Calculations on an In atom (neighbours O at 2.05, 2.07, 2.21 and 2.25 Å; H at 1.84 Å; nearest metal In at 3.08 Å; 1.84 Å from the defect) at an O vacancy holding one H (charge +1; as H on metal; the missing O was bonded to 2 In and 1 Zn; nearest metals In at 2.0 Å, In at 2.2 Å, Zn at 2.6 Å, Ga at 3.4 Å and Ga at 3.6 Å) in non-crystalline InGaZnO₄ with HSE06 on r2SCAN geometries (remark: such values missed their lab check, which had only other elements; a learned potential made the glass; includes a lasting rearrangement of the glass) yield a quadrupole coupling C_Q of ¹¹⁵In of -240 MHz and a field-gradient asymmetry η of 0.74.